{"formula": "Ti2AlN MAX phase", "xc": "DFT-r2SCAN", "ΔEf [eV atom⁻¹]": -1.29}
{"formula": "Hg4ZnAs2Cl4", "sg": "I-4", "xc": "r2SCAN+rVV10", "ΔEf [eV atom⁻¹]": -0.64}
{"formula": "Na4Ni2Si19", "sg": "P4_232", "xc": "DFT-HSE06", "ΔEf [eV atom⁻¹]": 0.13}
{"formula": "GaHf4Ge3Te4", "sg": "P-42m", "xc": "DFT-r2SCAN", "ΔEf [eV atom⁻¹]": -0.74}
{"formula": "PbAl2O4", "sg": "Ama2", "xc": "DFT-r2SCAN", "ΔEf [eV atom⁻¹]": -2.71}
{"formula": "LiInSeS", "sg": "P3m1", "xc": "DFT-r2SCAN", "ΔEf [eV atom⁻¹]": -1.02}
{"formula": "LiNbWO6", "sg": "R3", "xc": "DFT-r2SCAN", "ΔEf [eV atom⁻¹]": -2.58}
{"formula": "KTlSn2O6", "sg": "Fm-3m", "xc": "r2SCAN+rVV10", "ΔEf [eV atom⁻¹]": -1.41}
{"formula": "BeSiN2", "sg": "P-4m2", "xc": "r2SCAN+rVV10", "ΔEf [eV atom⁻¹]": -1.45}
{"formula": "1T-PtS2", "xc": "r2SCAN+rVV10", "ΔEf [eV atom⁻¹]": -0.44, "expt.": "formation enthalpy -108.8 kJ/mol"}
{"formula": "Ti3Nb2CN4", "sg": "C2/m", "xc": "DFT-r2SCAN", "ΔEf [eV atom⁻¹]": -1.50}
{"formula": "PbLa2MnS5", "sg": "I4/mcm", "xc": "DFT-r2SCAN", "ΔEf [eV atom⁻¹]": -1.70}
{"formula": "kamiokite (Fe2Mo3O8)", "xc": "r2SCAN+U", "ΔEf [eV atom⁻¹]": -1.78}
{"formula": "OI-TiO2", "xc": "DFT-r2SCAN", "ΔEf [eV atom⁻¹]": -3.24, "expt.": "formation enthalpy -941.8 kJ/mol (brookite, 298 K)"}
{"formula": "TlPF6", "sg": "Pa-3", "xc": "r2SCAN+rVV10", "ΔEf [eV atom⁻¹]": -2.74}
{"formula": "Sr2AlNbO6", "sg": "Fm-3m", "xc": "DFT-r2SCAN", "ΔEf [eV atom⁻¹]": -3.29}
{"formula": "CdGaAlSiAs4", "sg": "Pc", "xc": "r2SCANh", "ΔEf [eV atom⁻¹]": -0.38}
{"formula": "Fe2Ga", "sg": "I4/mmm", "xc": "DFT-r2SCAN", "ΔEf [eV atom⁻¹]": -0.10}
{"formula": "Cr4C3N", "sg": "P-6m2", "xc": "DFT-r2SCAN", "ΔEf [eV atom⁻¹]": -0.11}
{"formula": "Sr2AlSn3", "sg": "P3m1", "xc": "DFT-r2SCAN", "ΔEf [eV atom⁻¹]": -0.53}
{"formula": "BiCuTe2", "sg": "Pnma", "xc": "r2SCAN+rVV10", "ΔEf [eV atom⁻¹]": -0.14, "expt.": "BiCuTe2 (phase not stated): formation enthalpy -61.3 kJ/mol (298 K, EMF)"}
{"formula": "LiNbO2", "sg": "P63/mmc", "xc": "DFT-r2SCAN", "ΔEf [eV atom⁻¹]": -2.62}
{"formula": "SrFeO4", "sg": "I41/a", "xc": "r2SCAN+U", "ΔEf [eV atom⁻¹]": -1.65}
{"formula": "GeSi4Se6", "sg": "F-43m", "xc": "DFT-r2SCAN", "ΔEf [eV atom⁻¹]": -0.38}
{"formula": "Gd2O3", "sg": "R-3c", "xc": "DFT-r2SCAN", "ΔEf [eV atom⁻¹]": -3.67, "expt.": "Gd2O3 (Ia-3): formation enthalpy -1819.6 kJ/mol (298.15 K)"}
{"formula": "Mg4CuAg3Sb4", "sg": "I-4c2", "xc": "r2SCAN+rVV10", "ΔEf [eV atom⁻¹]": -0.23}
{"formula": "ZnAl2SiN4", "sg": "I-4", "xc": "DFT-r2SCAN", "ΔEf [eV atom⁻¹]": -1.26}
{"formula": "BiScTe2", "sg": "R-3m", "xc": "DFT-r2SCAN", "ΔEf [eV atom⁻¹]": -0.62}
{"formula": "Mg10N", "sg": "P-3m1", "xc": "DFT-r2SCAN", "ΔEf [eV atom⁻¹]": -0.17}
{"formula": "TlCu2SbS4", "sg": "P3121", "xc": "DFT-HSE06", "ΔEf [eV atom⁻¹]": -0.29}
{"formula": "Pd6BH2", "sg": "C2/m", "xc": "DFT-r2SCAN", "ΔEf [eV atom⁻¹]": -0.16}
{"formula": "Rh3IrO6", "sg": "R3", "xc": "DFT-r2SCAN", "ΔEf [eV atom⁻¹]": -0.80}